Computed values

According to DFT-r2SCAN, Sr3TiO5 (I4/mcm, no. 140) has a net magnetic moment of 0.00 μB per atom.
According to DFT-r2SCAN, EuGaGe (P63/mmc) has a net magnetic moment of 0.00 μB per atom.
According to r2SCAN+rVV10, BiHg4Se2Cl5 (P21/c) has a net magnetic moment of 0.00 μB per atom.
At the DFT-r2SCAN level, Sc4SnTe4 (C2/m, no. 12) shows a net magnetic moment of 0.00 μB per atom.
According to r2SCAN+rVV10, TbSbTe (P4/nmm, no. 129) (remark: 4f moments left out) has a net magnetic moment of 0.00 μB per atom.
According to r2SCAN+U, Ruddlesden–Popper Sr3Ti2O7 (I4/mmm) has a net magnetic moment of 0.00 μB per atom.
At the DFT (LDA) level, HfTe3 (P21/m) shows a net magnetic moment of 0.00 μB per atom.
According to r2SCAN+U, LiZn7Ni8O16 (R-3m, no. 166) (remark: the magnetic order is undecided) has a net magnetic moment of 0.47 μB per atom.
According to DFT-r2SCAN, RbScSnO4 (Pm, no. 6) has a net magnetic moment of 0.00 μB per atom.
At the r2SCAN+rVV10 level, CaCu4Zn8 (I4/mmm) shows a net magnetic moment of 0.00 μB per atom.
According to DFT-r2SCAN, Y5Mg24 (I-43m, no. 217) (remark: the magnetic order is undecided) has a net magnetic moment of 0.02 μB per atom.
At the DFT-r2SCAN level, Sc3S2 (R-3m, no. 166) shows a net magnetic moment of 0.17 μB per atom.
According to DFT (LDA), Mn5Si3-type Zr5Si3 has a net magnetic moment of 0.00 μB per atom.
At the DFT-r2SCAN level, Sr3Sc2O5Br2 (I4/mmm, no. 139) shows a net magnetic moment of 0.00 μB per atom.
At the DFT-r2SCAN level, LaNiIn (P-62m, no. 189) shows a net magnetic moment of 0.00 μB per atom.
According to r2SCAN+rVV10, In8BiAs7 (F-43m) has a net magnetic moment of 0.00 μB per atom.
At the DFT-r2SCAN level, LiCaZn2Ge2 (P-3m1, no. 164) shows a net magnetic moment of 0.00 μB per atom.
At the DFT-r2SCAN level, Sr4Ru2O9 (P321) shows a net magnetic moment of 0.00 μB per atom.
At the HSE06+D3 level, Ag2HgGeTe2Se2 (C2, no. 5) shows a net magnetic moment of 0.00 μB per atom.
According to DFT-r2SCAN, Pt5Se4 (P21/c) has a net magnetic moment of 0.00 μB per atom.
According to DFT-r2SCAN, Cu8GeS6 (Pmn2_1, no. 31) has a net magnetic moment of 0.00 μB per atom.
According to r2SCAN+rVV10, Ho5Co2Bi (I4/mcm) (remark: 4f moments left out) has a net magnetic moment of 0.00 μB per atom.
According to HSE06+D3, ordered Zr0.5Ti0.5S3 (Pm, no. 6) has a net magnetic moment of 0.00 μB per atom.
According to r2SCAN+rVV10, MoF3 (R-3c) has a net magnetic moment of 0.00 μB per atom.
According to DFT-r2SCAN, Ba2Sr5Ca5 (C2/m, no. 12) has a net magnetic moment of 0.00 μB per atom.
At the DFT-r2SCAN level, AuSi (Pnma, no. 62) shows a net magnetic moment of 0.00 μB per atom.
At the DFT-r2SCAN level, SrCu2Zn3 (P6/mmm) shows a net magnetic moment of 0.00 μB per atom.
According to HSE06+D3, AgAlP2Se6 (C2, no. 5) has a net magnetic moment of 0.00 μB per atom.
At the DFT-r2SCAN level, Au8NbO4(AsO4)7 (C2, no. 5) shows a net magnetic moment of 0.00 μB per atom.
At the r2SCAN+rVV10 level, NaUF6 (Fm-3m) (remark: the magnetic order is undecided) shows a net magnetic moment of 0.12 μB per atom.
At the DFT-r2SCAN level, Ba8Sr23NiO32 (Pmmm, no. 47) shows a net magnetic moment of 0.00 μB per atom.
At the DFT-r2SCAN level, Sc2Mg2Ru (I4/mmm, no. 139) shows a net magnetic moment of 0.00 μB per atom.